Calculated properties

K(HNO3)2(NO3) in P1
functional: r2SCAN+rVV10
B0: 13 GPa